DFT results

Formula & Symmetry & Case & Method & Remark & Result \\
\hline
(210) tetragonal Cd$_{4}$MnTe$_{5}$ surface & I$\bar{4}$, no. 82 & - & r2SCAN+rVV10 & - & electron affinity χ from a semilocal functional 4.07 eV; ionization potential (semilocal DFT) 5.57 eV \\
Sc2IrO6 & P42/mnm & neutral Sc vacancy, Sc-rich & r2SCAN & - & formation energy E$_{f}$ 12.16 eV \\
cubic In$_{3}$VO$_{6}$ & Ia$\bar{3}$, no. 206 & - & HSE06 & - & calculated smallest direct gap 2.23 eV; theoretical density 6.61 g/cm³; energy relative to the most stable decomposition products 34 meV/atom \\
orthorhombic Sr$_{2}$SnSe$_{4}$ & Ama2, no. 40 & - & r2SCAN+rVV10 & - & formation energy -1.54 eV/atom \\
Na3La2(BO3)3 & Amm2 & - & HSE06 & - & calculated smallest direct gap 5.49 eV \\
orthorhombic Ni$_{9}$GaB$_{8}$ & Cmcm, no. 63 & interstitial oxygen (O$_\text{i}$) & r2SCAN & - & O–host binding energy for a single guest atom 0.15 eV; volume occupied by a single inserted O atom 11.2 Å³; difference in total cell magnetic moment (with minus without one interstitial O atom) 0.00 μB \\
(001) tetragonal CeRhIn$_{5}$ surface & P4/mmm, no. 123 & - & r2SCAN & - & surface energy per unit area 0.86 J/m² \\
rhombohedral ordered Hg$_{0.2}$Zn$_{0.8}$Se & R3m, no. 160 & - & HSE06+D3 & - & magnetic moment 0.00 μB/atom \\
Ti13O22 & Cmce & (110) surface & r2SCAN & - & E$_{vac}$ − E$_{F}$ 3.72 eV \\
monoclinic Cu$_{2}$CdSnTe$_{3}$Se & Cm, no. 8 & - & r2SCAN & - & high-frequency dielectric constant ε$_{∞}$ (r2SCAN) 15.33 \\
orthorhombic Mg$_{2}$VN$_{3}$ & Cmc2$_{1}$, no. 36 & - & HSE06 & - & calculated smallest direct gap 3.42 eV \\
monoclinic Ba$_{2}$GeAs$_{2}$ & P2$_{1}$/c, no. 14 & - & HSE06 & - & calculated electronic band gap 0.06 eV \\
monoclinic Mg$_{5}$GaSn & C2/m, no. 12 & - & r2SCAN & - & theoretical density 3.41 g/cm³; energy relative to the most stable decomposition products 29 meV/atom; cohesive energy 2.25 eV/atom; D(E$_{F}$) 0.22 per eV per atom \\
(210) tetragonal ScZrAu$_{4}$ surface & P4/mmm, no. 123 & - & r2SCAN & - & surface energy per unit area 1.54 J/m² \\
(010) triclinic Au$_{8}$Sn$_{3}$ surface & P$\bar{1}$, no. 2 & - & r2SCAN & - & surface energy per unit area 0.60 J/m² \\
orthorhombic MgAg$_{3}$Sn & Cmcm, no. 63 & - & r2SCAN & - & shear modulus μ 21 GPa; Young's modulus 58 GPa \\
WMn2B4 & Immm & (112) surface & r2SCAN & on (112), next to B and W & dissociation barrier of adsorbed H$_{2}$ (r2SCAN) 0.19 eV; transition-state (TS) energy for H$_{2}$ splitting at the r2SCAN level -0.25 eV \\
α-Al$_{2}$O$_{3}$ & - & nickel substitutional on aluminum (Ni$_\text{Al}$) & the study of a defect in DD-RSH-CAM (with r2SCAN's lattice and size correction) & - & E$_{C}$ − E$_{D}$ (DD-RSH-CAM) 8.66 eV; DD-RSH-CAM acceptor transition level of the defect relative to the valence band maximum 2.30 eV; distance of the deepest charge transition level from the closer band edge, calculated with DD-RSH-CAM 2.30 eV \\
alpha-SrSiO$_{3}$ & C2/c, no. 15 & - & r2SCAN+rVV10 & - & elongation of the equilibrium crystal shape 1.31; flatness of the Wulff construction 1.09; Wulff area fraction of the main facet family 23 %; mean specific surface energy of the Wulff polyhedron 0.99 J/m²; E$_{form}$ (5 nm NP) -3.192 eV/atom; equilibrium crystal shape (ECS) sphericity Ψ 0.908 \\
xenotime-type ScAsO$_{4}$ & - & - & G₀W₀@r2SCAN & - & quasi-particle gap from single-shot GW 6.88 eV \\
trigonal Ba$_{2}$InRuO$_{6}$ & P$\bar{3}$m1, no. 164 & - & r2SCAN & - & theoretical density 6.77 g/cm³; energy relative to the most stable decomposition products 29 meV/atom; cohesive energy 5.17 eV/atom \\
hexagonal Ti$_{2}$NbAlB$_{8}$ & P6/mmm, no. 191 & - & r2SCAN & - & theoretical density 4.81 g/cm³; energy relative to the most stable decomposition products 33 meV/atom; cohesive energy 6.47 eV/atom; D(E$_{F}$) 0.22 per eV per atom \\
orthorhombic Mg$_{2}$InPN$_{4}$ & Pmn2$_{1}$, no. 31 & - & HSE06 & - & calculated electronic band gap 3.27 eV \\
HgGaAlS4 & I-4 & - & r2SCAN & - & magnetic moment 0.00 μB/atom \\
(110) monoclinic Cu$_{2}$HgSiSe$_{3}$S surface & Cm, no. 8 & - & r2SCAN & about 0.3 eV more on a face of like energy; a learned potential puts a cut that couldn't be used 0.11 J/m² lower & electron affinity χ from a semilocal functional 4.49 eV; ionization potential (semilocal DFT) 4.86 eV \\
hexagonal NaNbO$_{2}$ & P6$_{3}$/mmc, no. 194 & - & r2SCAN & no self-trapped carrier was found & self-trapping energy E$_{ST}$ for electrons 0.00 eV \\
monoclinic Cs$_{8}$Hg$_{7}$CrH$_{8}$F$_{48}$ & Cm, no. 8 & - & r2SCAN & the magnetic order is undecided & largest atom-resolved magnetic moment 1.19 μB; saturation magnetic polarisation J$_{s}$ 0.02 T; modulus of the electron spin polarization P(E$_{F}$) 72 %; min(E$_{non}$-FM) − E$_{FM}$ 0.0 meV per magnetic atom \\
(10$\bar{1}$2) trigonal LaFeTeO$_{6}$ surface & P$\bar{3}$1c, no. 163 & - & r2SCAN & - & E$_{vac}$ − E$_{VBM}$ 5.63 eV \\
(110) orthorhombic ZnScGaO$_{4}$ surface & Imma, no. 74 & - & r2SCAN & - & E$_{vac}$ − E$_{VBM}$ 5.83 eV \\
rhombohedral PrAgAl$_{2}$ & R$\bar{3}$m, no. 166 & - & r2SCAN & - & volume per atom 20.7 Å³/atom \\
orthorhombic CaTi$_{2}$SnO$_{6}$ & Pmn2$_{1}$, no. 31 & - & r2SCAN & - & magnetic moment 0.00 μB/atom \\
trigonal Zr$_{6}$ON$_{2}$ & P$\bar{3}$1m, no. 162 & - & r2SCAN+rVV10 & - & theoretical density 6.88 g/cm³; energy relative to the most stable decomposition products 24 meV/atom; cohesive energy 6.98 eV/atom; D(E$_{F}$) 0.73 per eV per atom \\